bulk tetragonal PbTiO3 (space group P4mm), at -1% biaxial strain in its (001) plane; r2SCAN+rVV10 (remark: not checked against measurements); edge a of its 5-atom cell 3.840 Å; edge b of its 5-atom cell 3.840 Å; edge c of its 5-atom cell 4.298 Å
bare rutile TiO2(110), ordered monolayer of the thiol C18H38S (R-SH → RS* + H*, R = octadecyl, H* on a surface anion), surface density 3.49 molecules per nm², 2 in each cell; rev-vdW-DF2 (remark: sensitive to the slab's thickness; protons moved, so the layer isn't quite the equation's product); total number of gauche linkages in the tails 0 per cell; average number of molecule–surface bonds 1 per molecule; average adsorbate–substrate bond length d(S–Ti) 2.62 angstrom
β-Si3N4, point defect Si_N, charge +1, on the N site with 3 Si at 1.73 Å, atom: Si with 4 N at 1.72 to 1.87 Å, 2.9 Å from the defect; HSE06 ΔSCF on r2SCAN geometries (remark: such values missed their lab check; the frozen core may make Si's shifts 10 to 20% too large); ΔBE(Si 2p) vs. defect-free bulk 0.94 eV
A-La2O3, point defect Sb_i, at the energy minimum of the migration path; DFT (PBEsol) (remark: not checked against measurements); minimum eigenvalue of the elastic dipole tensor P(q = -1), electron chemical potential at the VBM (positive for a defect that expands the host) 20.7 eV; middle of the three eigenvalues of the elastic dipole P, charge state q = -1, Fermi level pinned at the VBM, P > 0 for expansion 23.8 eV; largest principal value of the elastic dipole tensor in charge state -1 with the Fermi level at the VBM (positive for lattice expansion) 47.0 eV
dissociation of adsorbed SiCH3 into adsorbed CH3 and Si on Ir(111); harmonic transition-state theory on RPBE//rev-vdW-DF2; decadic logarithm of the forward rate coefficient in s⁻¹ at 200 °C -5.3; decadic logarithm of the forward rate coefficient in s⁻¹ at 300 °C -2.2; decadic logarithm of the forward rate coefficient in s⁻¹ at 400 °C 0.0; log10 of the reverse rate constant in s⁻¹ at 300 °C, per site at unit coverages 6.3
gas-phase reaction SiH2I2 + H2O → SiH2I(OH) + HI; CCSD(T)//PBE0-D3(BJ); reaction enthalpy change, ΔH_rxn (298 K) -19.4 kJ mol⁻¹
Si-N bond breaking by H2O (H3PO4-assisted, aqueous, Si3N4 cluster model Si(NH2)3-NHSiF3), associative pathway, 3 additional explicit waters, etchant concentration 1 mol/L; PBE0-D3(BJ)/SMD//B3LYP-D4 (remark: this method missed its lab check; the change with temperature is unreliable; probably overstates the barrier, as another protonated group would leave first; ωB97M-V's Si-N barriers are far below those from measured etch rates); per-bond log10 TST rate (rate in s⁻¹) for 1 M etchant at T = 80 °C -4.3; per-bond log10 TST rate (rate in s⁻¹) for 1 M etchant at T = 160 °C -1.0
a-Ga-Zn-O (cation ratio Ga:Zn = 5:1), Ga atom (bonded to 5 O; to 4 O without the defect; 2.76 Å from the defect) at interstitial H (charge +1; as a hydroxyl; nearest metals Ga at 2.5 Å, Zn at 2.6 Å, Ga at 2.8 Å, Ga at 3.4 Å and Zn at 3.5 Å); HSE06 on r2SCAN geometries (remark: such values missed their lab check; a learned potential made the glass; includes a lasting rearrangement of the glass); C_Q (e²qQ/h) of ⁷¹Ga 15.8 MHz
an O vacancy in amorphous In-Ga-Zn oxide (In:Ga:Zn = 3:1:1), mean over sites, Fermi level at the conduction band minimum, against ½O2; DD-PBE0 (remark: a learned potential made the glass; not checked against measurements; some of its traps are shallow in r2SCAN, and may ionise in a larger cell); E^f (q = 0) 3.35 eV
SiH3 on the Si-precovered (16.9 atoms nm⁻²), Si-terminated tetragonal MoSi2(112) surface, slab cell with a surface area of 1.24 nm²; rev-vdW-DF2 (remark: this method missed its lab check on clean surfaces; the surface itself rearranges; the layer rearranges into a lower form than its reference; the layer has a lower arrangement that the search missed); formation energy relative to SiH4(g) and H2(g) -0.90 eV; weakening of adsorption relative to the clean surface (positive if weaker) -0.11 eV
Pd5InAs [P4/mmm], r2SCAN-relaxed structure; r2SCAN with spin–orbit coupling + Boltzmann transport with a constant mean free path (remark: the same calculation in r2SCAN missed its lab check; a component's sign depends on the scattering that is assumed); 295 K ordinary Hall coeff. (low field, B along a, − for electrons, + for holes) -3.15 ×10⁻¹⁰ m³/C; ordinary weak-field Hall coefficient at 295 K with the field along the c axis (negative for electron-like carriers) 3.98 ×10⁻¹⁰ m³/C; direction-averaged ordinary low-field Hall coefficient R_H at 295 K (negative for electrons) -0.776 ×10⁻¹⁰ m³/C
unsupported (010) nanosheet comprising 6 cationic layers of orthorhombic Pca21-ZrO2, c as the polar axis, uptake of 1 H2O per surface in a 27 Å² cell; LDA on r2SCAN+rVV10 geometries (remark: not checked against measurements); relative energy ΔE taking the bulk m-phase (P21/c) and isolated H2O at 0 K as zero 223.1 meV per cation; parent bulk phase energy with the monoclinic (P21/c) bulk set to zero 40.1 meV per cation